When Cl GB diffusion in bcc Mo (along the Σ3(112)[11̄0] STGB) is calculated with r2SCAN (remark: this method missed its lab check), the migration barrier of the Cl interstitial or interstitialcy (along [1-10]) is 1.14 eV and the migration barrier of the Cl interstitial or interstitialcy (along [11-1]) is 1.17 eV.